DFT results

LDA run on AsPdY (P31m, no. 157), neutral vacant palladium site, 27-atom supercell, elemental reference states (remark: doubtful: it includes the strain energy of another functional's geometry) finished: formation energy E_f = 1.34 eV
HSE06 run on AgOSeY (R-3m, no. 166), (11-20) facet, film 5.9 angstroms in thickness (remark: doubtful: the cells may differ in a second way, such as a distortion that only some of them made, so their differences needn't come from the stated change) finished: E_surf = 0.60 J/m²
r2SCAN run on Ga2LaPdPt (Cmme, no. 67) finished: a-axis length = 6.018 Å, unit-cell edge length b = 6.546 Å, c-axis length = 9.938 Å
rSCAN run on Sr2SiO4 (I4/mmm) finished: atomic volume = 12.0 Å^3/atom
r2SCAN run on ordered CdSe0.4Te0.6 (Imm2, no. 44) finished: heat of formation = -0.64 eV/atom
HISS run on ScGe2 (scandium digermanide) (Cmcm, no. 63), (001) facet, film 9.4 angstroms in thickness (remark: doubtful: it includes the strain energy of another functional's geometry) finished: E_surf = 1.23 J/m²
DSH run on CuRb2Se4Ta (P-1, no. 2), substitutional zinc impurity at the copper site, on 1 of 4 sublattice sites finished: computed width of the largest electronic gap close to EF = 2.270 eV, computed occupied-unoccupied gap = 1.085 eV, total magnetic moment per cell = 1 Bohr magnetons, maximum local spin moment = 0.506 Bohr magnetons
PBEsol run on Ag3Te (C2/m, no. 12), neutral vacant tellurium site, 32 atoms per supercell finished: density of electronic states g(E) within roughly 0.4 eV on either side of the Fermi level = 0.238 states/eV per atom
PET-OMAD-S+D3(BJ) (machine-learned potential) run on Al2BaS2Se2 (Cccm, no. 66) finished: atomic volume = 25.4 Å^3/atom
HSE06 run on Cd2S2Se2Sn (P1, no. 1) finished: heat of formation = -0.58 eV/atom
HSE03 run on Fe2S3 (iron(III) sulfide) (R-3c, no. 167) (remark: doubtful) finished: computed energy gap = 0.46 eV
r2SCAN run on AlCoIrTa (P4mm, no. 99), neutral cobalt-on-tantalum antisite, 32-atom supercell, elemental reference states finished: formation energy E_f = 0.89 eV
r2SCAN run on BaP10 (Cmc21, no. 36) finished: a-axis length = 6.485 Å, unit-cell edge length b = 12.86 Å, c-axis length = 12.12 Å
r2SCAN run on Ba2NiRh (R3m, no. 160), (11-20) facet, film 4.2 angstroms in thickness finished: average nearest-neighbor distance ⟨dNN⟩ = 2.629 Å, geometric slab thickness excluding atomic radii = 2.842 Å, minimum atomic pair distance r_min = 2.339 Å
PET-OMat-S (machine-learned potential) run on AgSc4Zn (P4/mmm, no. 123), (110) facet, film 6.9 angstroms in thickness finished: E_surf = 0.97 J/m²
HSE06 run on BCo2GeY (I4mm, no. 107), (100) facet, film 5.6 angstroms in thickness finished: density of electronic states g(E) within roughly 0.2 eV on either side of the Fermi level = 0.450 states/eV per atom